Simulation summary

When PF₃(ads) on NiSi(111) with Ni/Si termination is calculated with detailed balance with unit sticking on optB88-vdW//rev-vdW-DF2 (remark: the same calculation in rev-vdW-DF2 missed its lab check on binding energies), the lg(k_des/s⁻¹) at T = 200 °C is 8.8, the lg(k_des/s⁻¹) at T = 300 °C is 10.1 and the lg(k_des/s⁻¹) at T = 400 °C is 10.9.

We ran r2SCAN+rVV10 on the reaction Cl* + H* → HCl(g) (recombinative desorption) at neighbouring atoms of two dimers in one row (Si-Cl and Si-H) on otherwise clean Si(001)-2×1 with one Sb atom as the first atom's dimer partner (2.36 nm² cell) (remark: the saddle may be that of another motion) and found that its R(Cl-H) in the transition-state geometry, new bond is 1.34 Å, its TS bond length of the Si–H bond that is cleaved is 2.25 Å, its TS bond length of the Si–Cl bond that is cleaved is 3.36 Å and its νi(TS), lower bound is 46 cm^-1.

When the prereaction complex for the insertion RhCl(CO)₂(g) + SiCl₂(g) → Rh(SiCl₃)(CO)₂(g) (singlet) is calculated with PBE0-D3(BJ)//ωB97X-D3(BJ) (remark: not checked against measurements), the ΔH_298 with respect to the isolated reactants is -142.8 kJ mol⁻¹.

We ran r2SCAN on a Ga atom (bonded to 4 O; 3.13 Å from the defect) at interstitial H (charge -1; as H on metal; nearest metals Zn at 1.6 Å, Zn at 1.9 Å, Ga at 2.2 Å, Ga at 3.0 Å and Ga at 3.1 Å) in amorphous oxide of Ga and Zn in the atomic ratio 1:1 (remark: not checked against measurements; a learned potential made the glass; usually not the lowest form at this charge; without the cell's charged background, about 0.2 eV higher per unit of positive charge; with the core hole its sign may differ) and found that its ΔEB(Ga 1s, initial state) with respect to the pristine-film Ga average is 0.20 eV and its initial-state Ga 1s core-level shift (CLS) from the same atom's binding energy in the pristine structure is 0.02 eV.

When the gas-phase dissociative ionization e⁻ + SiMe3(CH2Ph) → SiMe3 + CH2Ph⁺ + 2 e⁻ is calculated with r2SCAN-D4//ωB97X-D3(BJ) (remark: not checked against measurements), the thermochemical reaction threshold ΔE(0 K) is 10.44 eV.

We ran scalar-relativistic MP2 on an isolated pair of neutral Os and Pt atoms (lowest electronic state found, head-on collision, by centre-of-mass energy) (remark: not checked against measurements; lacks spin-orbit coupling, which matters here; far from CCSD(T), as second order isn't enough) and found that its r_min at 3 eV is 1.757 Å and its r_min at 10 eV is 1.624 Å.

When the F-In pair (Fᵢ–In_Si) in diamond cubic Si (charge 0, atom: F with 1 Si at 1.65 Å and 1 In at 2.16 Å, part of the defect) is calculated with r2SCAN ΔSCF (remark: such values missed their lab check, which had only other elements; one k-point can split like atoms by about 0.3 eV), the F 1s XPS chemical shift vs. interstitial F (q = +1) is -1.73 eV, the initial-state component of the F 1s XPS chemical shift, referenced to the fluorine interstitial in the +1 charge state is -1.77 eV and the final-state contribution to the F 1s core-level shift relative to interstitial F in charge state +1 is 0.04 eV.

We ran a collision-limit estimate on ωB97M-V//PBE0-D3(BJ) on the gas-phase reaction InMe2(OSiMe3) → InMe2 + OSiMe3 (remark: not checked against measurements) and found that its log10 k∞ (s⁻¹), upper bound, 200 °C is -26.1, its log10 k∞ (s⁻¹), upper bound, 300 °C is -18.1 and its log10 k∞ (s⁻¹), upper bound, 400 °C is -12.5.

When the reaction [C4H11N]* + HfCl4 → [C4H11N]·HfCl4* at a full inhibitor layer of butylamine (bound by BuNH2 → C4H11N*; 1.7 per nm²) on amorphous Si₃N₄ surface with 4.3 NH₂ nm⁻² and 4.3 NH nm⁻² (1.16 nm² cell, gas at 10 Pa) is calculated with transition-state theory on HSE06-D3(BJ)//r2SCAN+rVV10 (remark: not checked against measurements; an unconfirmed saddle; its edge-sharing tetrahedra may be unusually reactive; one patch of a glass that a learned potential made; the reference layer relaxed to a lower form; the slab has a lower form; with estimated vibrations), the log10 of the first-order rate constant for reaction of the adsorbed species, in s⁻¹, at 250 °C is -3.4.

We ran r2SCAN+rVV10 on CH₄ adsorbed on hydroxylated wurtzite ZnO(101̄0), with 3.0 terminal OH, 3.0 bridging OH and 3.0 H₂O per nm² (coverage 0.75 per nm², intact) and found that its smallest interatomic distance between non-bonded adsorbate H and surface Zn atoms is 2.98 Å and its largest change in C–H bond distance upon adsorption is 0.003 Å.

We ran harmonic transition-state theory on optB88-vdW//rev-vdW-DF2 on the reaction MoH2Cp2* → MoHCp2* + H* on Mo(110) precovered with 11.4 H per nm² (1.75 nm² cell) (remark: the same calculation in rev-vdW-DF2 missed its lab check on clean surfaces' barriers; may be too fast, as any rise to the separated fragments isn't counted) and found that its log10 of the probability of reaction per impinging gas molecule at 300 °C, provided the layer does not block it is 0.0.

When Heusler Pd₂ZrAl (r2SCAN structure) is calculated with r2SCAN+SOC + Boltzmann transport with a constant mean free path (remark: not checked against measurements; the lattice has imaginary phonons at 295 K in one or more functionals), the Δρ⊥/ρ0 (orbital, averaged over three axes, Bλ = 100 T·nm) is 1.3 %, the Δρ⊥/ρ0 (orbital, averaged over three axes, Bλ = 1000 T·nm) is 43 %, the longitudinal Lorentz-force magnetoresistance Δρ/ρ0 (three-axis mean, B × mean free path = 100 T nm) is 0.82 % and the longitudinal Lorentz-force magnetoresistance Δρ/ρ0 (three-axis mean, B × mean free path = 1000 T nm) is 14 %.